DD-RSH-CAM predicts that K_Ba in rhombohedral barium titanate (R3m, #160) has a ZPL energy for electron capture by the 0 charge state of 3.89 eV, a reorganization energy for electron capture by the q = 0 defect of 1.29 eV, a mean phonon energy ħω for electron capture at q = 0 of 55 meV, a lower limit on the Huang–Rhys factor for electron capture by a center of charge 0 of 23.5, a configuration-coordinate crossing-point barrier for electron capture by the 0 charge state of 1.32 eV and a luminescence band maximum for radiative capture of an electron by the defect with charge 0 of 2.61 eV.